Calculated properties

With HISS, we obtain for a F interstitial in monoclinic zirconium dioxide (P2_1/c) (net spin moment: 2 μB for charge +1, 1 μB for charge 0, metastable defect configuration for charge 0) (remark: the same atoms are lower as another defect; from an extrapolated curve; such values missed their lab check) an E(q = +1, Req of q = 0) − E(q = +1, Req of q = +1) of 1.57 eV and an electron–phonon coupling strength (Huang–Rhys factor) in charge state +1, from the geometry of charge state 0 of 41. With HISS, we obtain for substitutional Sb complexed with a Cl interstitial in diamond cubic silicon (spin state with total moment 0 μB for defect charge +2 and 1 μB for defect charge +1) (remark: one charge is never the lowest (negative U); the pair isn't bound at some charges; such values missed their lab check) an E(q = +2, Req of q = +1) − E(q = +2, Req of q = +2) of 0.38 eV, an electron–phonon coupling strength (Huang–Rhys factor) in charge state +2, from the geometry of charge state +1 of 14, an effective phonon energy ħΩ in charge state +2, along the +2/+1 configuration coordinate of 28 meV, an effective phonon energy ħΩ in charge state +1, along the +2/+1 configuration coordinate of 18 meV and an emission linewidth at 0 K for hole capture by the +1 charge state of 0.23 eV. With DD-r2SCAN, we obtain for Be at the C position in 4H-silicon carbide (P6_3mc) (at the k site of C, total magnetic moment 0 μ_B for q = +4 and 1 μ_B for q = +3) (remark: it has rearranged away from the named sites; an unsure charge correction; such values missed their lab check) an E(q = +4, Req of q = +3) − E(q = +4, Req of q = +4) of 0.56 eV, an electron–phonon coupling strength (Huang–Rhys factor) in charge state +4, from the geometry of charge state +3 of 12, an effective phonon energy ħΩ in charge state +4, along the +4/+3 configuration coordinate of 44 meV, an E(q = +3, Req of q = +4) − E(q = +3, Req of q = +3) of 0.52 eV, an electron–phonon coupling strength (Huang–Rhys factor) in charge state +3, from the geometry of charge state +4 of 11 and an effective phonon energy ħΩ in charge state +3, along the +4/+3 configuration coordinate of 44 meV. Calculations on Au at the Ga position in alpha-gallium(III) nitride (spin state with total moment 2 μB for defect charge 0 and 1 μB for defect charge -1) with HISS (remark: such values missed their lab check) yield an E(q = 0, Req of q = -1) − E(q = 0, Req of q = 0) of 0.48 eV, an electron–phonon coupling strength (Huang–Rhys factor) in charge state 0, from the geometry of charge state -1 of 18, an effective phonon energy ħΩ in charge state 0, along the 0/-1 configuration coordinate of 20 meV, an E(q = -1, Req of q = 0) − E(q = -1, Req of q = -1) of 0.49 eV, an electron–phonon coupling strength (Huang–Rhys factor) in charge state -1, from the geometry of charge state 0 of 18 and an effective phonon energy ħΩ in charge state -1, along the 0/-1 configuration coordinate of 21 meV. Calculations on Be on C's site in C (Fd-3m) (net spin 2 μB at charge 0 and 1 μB at charge -1) with HSE06 (remark: the spin is unsure; such values missed their lab check) yield an E(q = 0, Req of q = -1) − E(q = 0, Req of q = 0) of 0.26 eV, an electron–phonon coupling strength (Huang–Rhys factor) in charge state 0, from the geometry of charge state -1 of 2.5, an effective phonon energy ħΩ in charge state 0, along the 0/-1 configuration coordinate of 105 meV, an E(q = -1, Req of q = 0) − E(q = -1, Req of q = -1) of 0.23 eV, an electron–phonon coupling strength (Huang–Rhys factor) in charge state -1, from the geometry of charge state 0 of 1.9 and an effective phonon energy ħΩ in charge state -1, along the 0/-1 configuration coordinate of 120 meV. Calculations on the Si self-interstitial in zinc-blende SiGe (F-43m) (chemically ordered alloy, total spin moment of 0 μ_B in the +2 charge state and 1 μ_B in the +1 charge state) with DD-r2SCAN (remark: it has rearranged away from the named sites; one charge is never the lowest (negative U); such values missed their lab check) yield an E(q = +2, Req of q = +1) − E(q = +2, Req of q = +2) of 0.91 eV and an E(q = +1, Req of q = +2) − E(q = +1, Req of q = +1) of 0.03 eV. Calculations on Zn on Ga's site next to interstitial H in InGaZnO4 (P2/m) (with its cations ordered, net spin 1 μB at charge +1 and 0 μB at charge 0) with DD-r2SCAN (remark: from an extrapolated curve; such values missed their lab check) yield an E(q = +1, Req of q = 0) − E(q = +1, Req of q = +1) of 0.89 eV and an electron–phonon coupling strength (Huang–Rhys factor) in charge state +1, from the geometry of charge state 0 of 29. With HSE06, we obtain for Pt at the Si position in β-silicon nitride (spin state with total moment 0 μB for defect charge 0 and 1 μB for defect charge -1) (remark: such values missed their lab check) an E(q = 0, Req of q = -1) − E(q = 0, Req of q = 0) of 0.79 eV, an electron–phonon coupling strength (Huang–Rhys factor) in charge state 0, from the geometry of charge state -1 of 26, an effective phonon energy ħΩ in charge state 0, along the 0/-1 configuration coordinate of 24 meV, an E(q = -1, Req of q = 0) − E(q = -1, Req of q = -1) of 0.79 eV, an electron–phonon coupling strength (Huang–Rhys factor) in charge state -1, from the geometry of charge state 0 of 24 and an effective phonon energy ħΩ in charge state -1, along the 0/-1 configuration coordinate of 26 meV. Calculations on interstitial Cu in monoclinic HfO2 (P21/c) (net spin 0 μB at charge +1 and 1 μB at charge 0) with DD-r2SCAN (remark: one charge is never the lowest (negative U); such values missed their lab check) yield an E(q = +1, Req of q = 0) − E(q = +1, Req of q = +1) of 1.33 eV, an electron–phonon coupling strength (Huang–Rhys factor) in charge state +1, from the geometry of charge state 0 of 37, an effective phonon energy ħΩ in charge state +1, along the +1/0 configuration coordinate of 31 meV and an effective phonon energy ħΩ in charge state 0, along the +1/0 configuration coordinate of 29 meV. Calculations on interstitial Ru in alpha-Al2O3 (R-3c) (net spin 2 μB at charge 0 and 1 μB at charge -1) with r2SCAN (remark: the spin is unsure; a lower electronic state was found; one charge is never the lowest (negative U); such values missed their lab check) yield an E(q = 0, Req of q = -1) − E(q = 0, Req of q = 0) of 2.33 eV. Calculations on interstitial Ir in alpha-quartz SiO2 (P3221) (net spin 0 μB at charge -1 and 1 μB at charge -2, in a metastable form at charge -1) with HSE06 (remark: such values missed their lab check) yield an E(q = -1, Req of q = -2) − E(q = -1, Req of q = -1) of 1.35 eV, an electron–phonon coupling strength (Huang–Rhys factor) in charge state -1, from the geometry of charge state -2 of 53, an effective phonon energy ħΩ in charge state -1, along the -1/-2 configuration coordinate of 20 meV, an E(q = -2, Req of q = -1) − E(q = -2, Req of q = -2) of 1.58 eV, an electron–phonon coupling strength (Huang–Rhys factor) in charge state -2, from the geometry of charge state -1 of 63 and an effective phonon energy ħΩ in charge state -2, along the -1/-2 configuration coordinate of 21 meV. With DD-r2SCAN, we obtain for Si at the N position in 2H-aluminum nitride (spin state with total moment 3 μB for defect charge +2 and 2 μB for defect charge +1) (remark: the spin is unsure; such values missed their lab check) an E(q = +2, Req of q = +1) − E(q = +2, Req of q = +2) of 0.75 eV, an electron–phonon coupling strength (Huang–Rhys factor) in charge state +2, from the geometry of charge state +1 of 14, an effective phonon energy ħΩ in charge state +2, along the +2/+1 configuration coordinate of 46 meV, an E(q = +1, Req of q = +2) − E(q = +1, Req of q = +1) of 0.79 eV, an electron–phonon coupling strength (Huang–Rhys factor) in charge state +1, from the geometry of charge state +2 of 14 and an effective phonon energy ħΩ in charge state +1, along the +2/+1 configuration coordinate of 46 meV. Calculations on substitutional Ag in diamond-cubic germanium (Fd-3m) (spin state with total moment 0 μB for defect charge +1 and 1 μB for defect charge 0) with HISS (remark: the spin is unsure; a lower electronic state was found; such values missed their lab check) yield an E(q = +1, Req of q = 0) − E(q = +1, Req of q = +1) of 0.07 eV, an electron–phonon coupling strength (Huang–Rhys factor) in charge state +1, from the geometry of charge state 0 of 7.5, an effective phonon energy ħΩ in charge state +1, along the +1/0 configuration coordinate of 9 meV, an E(q = 0, Req of q = +1) − E(q = 0, Req of q = 0) of 0.09 eV, an electron–phonon coupling strength (Huang–Rhys factor) in charge state 0, from the geometry of charge state +1 of 12 and an effective phonon energy ħΩ in charge state 0, along the +1/0 configuration coordinate of 8 meV. Calculations on Y at the La position in A-type lanthana (spin state with total moment 1 μB for defect charge +1 and 0 μB for defect charge 0) with DD-r2SCAN (remark: from an extrapolated curve; such values missed their lab check) yield an E(q = +1, Req of q = 0) − E(q = +1, Req of q = +1) of 1.05 eV and an electron–phonon coupling strength (Huang–Rhys factor) in charge state +1, from the geometry of charge state 0 of 39. Calculations on Li at the In position in bixbyite indium(III) oxide (Ia-3) (6-coordinate In site, mean In–O bond length 2.19 Å, spin-only moments 1 μB (charge +1) and 0 μB (charge 0)) with r2SCAN (remark: the same atoms are lower as another defect; from an extrapolated curve; such values missed their lab check) yield an E(q = +1, Req of q = 0) − E(q = +1, Req of q = +1) of 0.81 eV and an electron–phonon coupling strength (Huang–Rhys factor) in charge state +1, from the geometry of charge state 0 of 23. With HISS, we obtain for W at the Sn position in rutile stannic oxide (spin state with total moment 0 μB for defect charge +2 and 1 μB for defect charge +1) (remark: such values missed their lab check) an E(q = +2, Req of q = +1) − E(q = +2, Req of q = +2) of 0.99 eV, an electron–phonon coupling strength (Huang–Rhys factor) in charge state +2, from the geometry of charge state +1 of 21, an effective phonon energy ħΩ in charge state +2, along the +2/+1 configuration coordinate of 40 meV, an E(q = +1, Req of q = +2) − E(q = +1, Req of q = +1) of 0.99 eV, an electron–phonon coupling strength (Huang–Rhys factor) in charge state +1, from the geometry of charge state +2 of 22 and an effective phonon energy ħΩ in charge state +1, along the +2/+1 configuration coordinate of 40 meV.